{"compound": "ordered SnS0.2Te0.8", "space_group": "R-3m, no. 166", "method": "MACE-MPA-0 (machine-learned potential)", "remark": "without LO-TO splitting", "highest zone-center phonon frequency [cm⁻¹]": 178}